DFT results

| compound | space group | case | method | volume [A^3/atom] |
|---|---|---|---|---|
| KRbRuSe2Cl4 | I-4m2 | - | SCAN+rVV10 | 25.5 |
| Ti2TaMoNb2C6 | C2 | -1.5% biaxial strain in the (001) plane | DFT (r2SCAN) | 10.5 |
| ordered W0.5Mo0.5S0.25Se1.75 | P3m1, No. 156 | - | rVV10 | 21.0 |
| ordered MgZr0.5Ti0.5 | P4mm, No. 99 | - | DFT (PBEsol) | 20.8 |
| ZrTiN2 | P-6m2 | - | DFT-LDA | 10.3 |
| ordered ZnSn0.5Ge0.5Sb2 | I-4, No. 82 | - | DFT (r2SCAN) | 30.0 |
| Hg3ZnSe3Te | R3m | - | DFT (PBEsol) | 28.4 |
| yttrium scandate | R32, No. 155 | - | r2SCAN+D3(BJ)-ATM | 13.0 |
| CoPtGe2Si2 | R-3m, No. 166 | - | DFT (PBEsol) | 15.1 |
| Pd3Cu | Pmmm, No. 47 | - | hybrid DFT (HSE06) | 14.3 |
| ordered InP0.75Sb0.25 | I-42m, No. 121 | - | GFN1-xTB (tight binding) | 28.1 |
| BaSrScNbO6 | Cm, No. 8 | (001)-plane biaxial strain: +0.5% | DFT (r2SCAN) | 13.7 |